Simulation summary

compound	symmetry	system	functional	remark	result
rhombohedral perovskite LaAlO3	-	point defect Co_Al, spin magnetic moments of 3 and 2 μB in charge states -1 and -2, respectively	DD-r2SCAN	a lower electronic state was found; such barriers missed their lab check, and real ones can be far lower	electron capture barrier E_b (classical, CCD, initial charge state q = -1) 0.08 eV; electron capture barrier from Marcus theory (initial charge state -1) 0.08 eV
beta-Ga2O3	#12	Fe_Ga–H_i pair, 6-coordinate Ga site, mean Ga–O bond length 2.00 Å, spin-only moments 5 μB (charge +1) and 4 μB (charge 0), charge +1 in a higher-lying local minimum	HSE	the host also self-traps holes; such barriers missed their lab check, and real ones can be far lower	classical barrier to hole trapping by the defect in charge state 0, from configuration-coordinate curves 1.24 eV; hole capture barrier from Marcus theory (initial charge state 0) 1.07 eV